Calculated properties

r²SCAN+rVV10 predicts that C12H16K2N12O16Zn in C2/m has a shortest O–H bond length of 0.98 Å, a shortest N–H bond length of 1.03 Å, a shortest C–O bond length of 1.22 Å, a shortest C–N bond length of 1.35 Å, a shortest Zn–O bond length of 2.13 Å and a shortest K–O bond length of 2.77 Å. r²SCAN+rVV10 gives ZrAg3Br8 in R-3m a shortest Zr–Br bond length of 2.64 Å and a shortest Ag–Br bond length of 2.66 Å. r2SCAN gives BiPd5Sb in P4/mmm a shortest Pd–Sb bond length of 2.64 Å, a shortest Pd–Bi bond length of 2.92 Å and a nearest-neighbour spacing d(Pd–Pd) of 2.92 Å. r²SCAN+rVV10 predicts that Dy21Cs6S34Cl in C2/m has a shortest Dy–S bond length of 2.61 Å and a shortest Cs–Cl bond length of 3.39 Å. r2SCAN gives Cu3NiTi2 in Fddd a shortest Ti–Cu bond length of 2.49 Å, a shortest Ti–Ni bond length of 2.49 Å and a nearest-neighbour spacing d(Cu–Cu) of 2.52 Å. r²SCAN+rVV10 gives NpTlRb2S4 in P2/m a shortest Np–S bond length of 2.54 Å, a shortest Tl–S bond length of 3.03 Å and a shortest Rb–S bond length of 3.21 Å. r2SCAN gives Cu2CaP2 in P4/nmm a shortest Cu–P bond length of 2.30 Å and a shortest Ca–P bond length of 3.03 Å. r2SCAN gives Al3Ta2Ti4C3 in C2/c a shortest Ti–C bond length of 2.11 Å, a shortest Ta–C bond length of 2.13 Å and a shortest Ti–Al bond length of 2.85 Å. r2SCAN gives CeV2O9I in Pbcm a shortest V–O bond length of 1.64 Å, a shortest I–O bond length of 1.79 Å and a shortest Ce–O bond length of 2.37 Å. r²SCAN+rVV10 gives C22H8F14N2O4 in P-1 a shortest C–H bond length of 1.08 Å, a shortest C–O bond length of 1.21 Å, a shortest C–F bond length of 1.33 Å, a nearest-neighbour spacing d(C–C) of 1.38 Å and a shortest C–N bond length of 1.40 Å. r²SCAN+rVV10 predicts that C8H5NiS5 in P21 has a shortest C–H bond length of 1.08 Å, a nearest-neighbour spacing d(C–C) of 1.37 Å, a shortest C–S bond length of 1.66 Å and a shortest Ni–C bond length of 2.06 Å. r2SCAN predicts that GaSrO2Cl in C2/m has a shortest Ga–O bond length of 1.87 Å, a shortest Sr–O bond length of 2.42 Å and a shortest Sr–Cl bond length of 2.97 Å. r²SCAN+rVV10 gives CaO2Cl2 in C2/m a nearest-neighbour spacing d(O–O) of 1.21 Å and a shortest Ca–Cl bond length of 2.74 Å. r2SCAN predicts that SnInLa2 in Imma has a shortest In–Sn bond length of 3.06 Å and a shortest La–Sn bond length of 3.46 Å. r2SCAN gives EuRh3Ge7 in R-3c a shortest Rh–Ge bond length of 2.50 Å and a shortest Eu–Rh bond length of 3.21 Å. r²SCAN+rVV10 predicts that C18H6Br2Cl6N in P-1 has a shortest C–H bond length of 1.08 Å, a shortest C–N bond length of 1.33 Å, a nearest-neighbour spacing d(C–C) of 1.38 Å, a shortest C–Cl bond length of 1.72 Å and a shortest C–Br bond length of 1.89 Å.